Calculated properties

Within TASK, a C dangling bond (backed by three Si) with B in place of the C near the interface of SiO2 on the polar faces of 4H-SiC (1.0 Å into the 4H-SiC from interface 2, the C face, (000-1), of 4H-SiC against SiO2) (remark: one site in one model; one charge is only metastable; the same calculation in HSE06 missed its lab check) is found to have a transition level above valence band of 4H-SiC (-1/-2) of 3.45 eV.